DFT results

Formula	Case	Functional	min. bond length (Ce-F) [Å]	Maximum Ce–F bond length [Å]	d(Ce–OH) [Å]	Shortest Ce–O_w bond distance [Å]	Greatest cerium–oxygen bond length to an aqua ligand [Å]
CeF3(OH)(H2O)2⁻ (aq)	roughly octahedral, doublet	B3LYP-D4/C-PCM with no outer waters	2.230	2.241	2.449	2.845	2.870